Within PBE0-D3(BJ), the gas-phase reaction ZrCl3(NH2) → ZrCl2(NH2) + Cl is found to have a Zr-Cl internuclear distance to the outgoing ligand in the undissociated reactant of 2.344 angstrom, a total Wiberg-Mayer bond order to the dissociating ligand of 0.97, a relaxed force constant of the dissociating bond of 229 N/m, a QTAIM charge of the leaving ligand in the reactant of -0.64 e and a ΔE_elec for dissociation into unrelaxed fragments of 509 kJ/mol.
the reaction Rh(CH3CH(CH2)CH3)F3* → Rh(CH3CH(CH2)CH3)F2* + F* on Al/Rh-terminated RhAl(110) was studied in harmonic transition-state theory on optB88-vdW//rev-vdW-DF2 (remark: the same calculation in rev-vdW-DF2 missed its lab check on barriers), where its lg(k_fwd/s⁻¹) at 200 °C equals 9.8, its lg(k_fwd/s⁻¹) at 300 °C equals 10.4, its lg(k_fwd/s⁻¹) at 400 °C equals 10.9 and its log10(k_rev/s⁻¹) at 300 °C, per site at unit coverages equals 9.3.
A Zn atom (bonded to 4 O; 3.21 Å from the defect) at an O vacancy (charge 0; the missing O was bonded to 1 In, 1 Ga and 2 Zn; nearest metals Ga at 1.7 Å, In at 1.9 Å, Zn at 2.0 Å, Zn at 2.6 Å and Ga at 2.8 Å) in amorphous In-Ga-Zn oxide (In:Ga:Zn = 2:1:3) was studied in r2SCAN meta-GGA (remark: such values missed their lab check; a learned potential made the glass; it may ionize in a larger cell), where its ⁶⁷Zn NMR quadrupolar coupling parameter C_Q equals 18.1 MHz and its EFG asymmetry parameter η equals 0.20.
An O atom (neighbours Ga at 1.79 Å (which has 3 O), Zn at 1.94 Å (4 O), Zn at 1.95 Å (4 O); 3.01 Å from the defect) at an O vacancy (charge +1; the missing O was bonded to 2 Ga and 1 Zn; nearest metals Ga at 1.7 Å, Zn at 1.9 Å, In at 2.8 Å, Ga at 2.8 Å and In at 3.4 Å) in amorphous InGaZnO4 was studied in r2SCAN meta-GGA (remark: a learned potential made the glass; this form is never the stable one in HSE06), where its s-orbital spin population in the atom's PAW sphere equals 0.005 electrons and its n_p↑ − n_p↓ within the atomic PAW sphere equals 0.065 electrons.
Within r2SCAN+rVV10//rev-vdW-DF2, CH3CNCH(ads) → CH3CNC(ads) + H(ads) on Ni-terminated δ-Ni2Si(100) (axes b < a < c) (remark: the same calculation in rev-vdW-DF2 missed its lab check) is found to have an E_a from the adsorbed reactant of 0.59 eV.
Al(acac)I2 adsorbed on Al/Sc-terminated Al3Sc(111) (acac: acetylacetonate) was studied in rev-vdW-DF2, where its shortest Al-Al bond length at the adsorbate/surface interface equals 2.63 angstrom, its smallest bond length between Al of the adsorbate and Sc of the surface equals 3.16 angstrom, its smallest bond length between O of the adsorbate and Al of the surface equals 1.85 angstrom, its smallest bond length between O of the adsorbate and Sc of the surface equals 2.12 angstrom, its smallest bond length between I of the adsorbate and Sc of the surface equals 3.15 angstrom and its length of the Al–C bond in the adsorbed state equals 2.09 angstrom.
single Ta atom on freestanding 1H-TaS2 monolayer with an S divacancy formed by removing the top and bottom S atoms of one column (at the site where it adsorbs) was studied in rev-vdW-DF2, where its Ta magnetic moment (Hirshfeld) equals 0.00 Bohr magnetons and its M_tot equals 0 Bohr magnetons.
Within r2SCAN+rVV10, Si(100)-(2×1) with one OH and one H on each dimer (OH all on the same side of the row) and adsorbed CH3F (coverage 0.85 × 10¹⁴ cm⁻², molecular state) is found to have a surface deformation energy of 0.04 eV, a distortion energy of the adsorbate, E_dist,ads of 0.00 eV, an interaction energy of adsorbate and substrate frozen in their adsorbed geometries of -0.38 eV, a non-local van der Waals contribution to the adsorption energy of -0.13 eV, an adsorption-induced change in zero-point energy of 0.03 eV and a largest harmonic wavenumber of the adsorbed species of 3155 1/cm.